First-principles data

r2SCAN+U run on CaCuRhO4 (C2/c) finished: shortest Cu–O bond length = 1.95 Å, shortest Rh–O bond length = 1.96 Å, shortest Ca–O bond length = 2.24 Å
r2SCAN+rVV10 run on La3CuGaSe7 (P63, hexagonal) finished: ρλ along the worst axis = 62.4 ×10⁻¹⁶ Ω m²
DFT-r2SCAN run on UPtSn (P-62m) finished: tin 5s occupation number per atom = 1.3, centroid of the occupied Sn 5s PDOS (EF = 0) = -8.02 eV, tin 5p occupation number per atom = 2.6, centroid of the occupied Sn 5p PDOS (EF = 0) = -3.42 eV
r2SCAN+rVV10 run on KPbBiBr6 (P-31c, trigonal) finished: centre of gravity of the occupied Bi 6s states with respect to the top of the valence band = -9.29 eV, bismuth 6p occupation number per atom = 2.0, bromine 4p occupation number per atom = 5.4, centre of gravity of the occupied Br 4p states with respect to the top of the valence band = -1.40 eV
DFT-r2SCAN run on ScMg2In (Amm2, orthorhombic) finished: calculated band-gap energy = 0.00 eV
DFT-r2SCAN run on MgZrRhAl (F-43m, cubic) finished: splitting of the top two valence bands = 0.00 eV
r2SCAN+rVV10 run on RbAgTcCl6 (P-31c) finished: mean net atomic charge of Rb from Bader analysis = 0.89 e, mean net atomic charge of Ag from Bader analysis = 0.64 e, mean net atomic charge of Tc from Bader analysis = 1.74 e, mean net atomic charge of Cl from Bader analysis = -0.54 e
DFT-r2SCAN run on YPbH (P-6m2, hexagonal) finished: partial DOS of Y 4d states at EF per eV and Y atom = 0.29, partial DOS of Pb 6s states at EF per eV and Pb atom = 0.016, partial DOS of Pb 6p states at EF per eV and Pb atom = 0.34, partial DOS of H 1s states at EF per eV and H atom = 0.005